DFT results

| Crystal | Symmetry | System | Method | Calculated direct band gap [eV] |
|---|---|---|---|---|
| trigonal GeC5(11-20) slab | P3m1 | film thickness 8.3 Å | SCAN | 0.982 |